Formula & Space group & Method & Theoretical band gap [eV] & expt. \\
\hline
NNb$_{2}$ & P4$_{2}$/mnm, tetragonal & PBEsol & 0.00 & NNb2 (phase not stated): band gap 0 eV (a metal, no gap) \\
GeNi$_{5}$ & C2/m, monoclinic & r2SCAN & 0.00 & - \\